We ran r²SCAN on Zn$_{2}$SnO$_{4}$ (P$_{4122}$) with 6.25% Sb substitution for Zn (1.5×10²¹ cm⁻³) (periodic array of neutral dopants, site beside 4 O, at the undoped r2SCAN lattice, site symmetry 2, no spin-orbit coupling) (remark: not checked against measurements) and found that its Sb p level centre in the conduction band, measured from the valence-band maximum is 4.79 eV, its bottom of the Sb p level in the conduction band (above the valence band edge) is 4.30 eV, its antimony p band top in the conduction band above the valence band edge is 5.40 eV, its Sb p-level occupancy in the conduction band is 0.0 % and its share on Sb of the Sb p level in the conduction band is 35 %.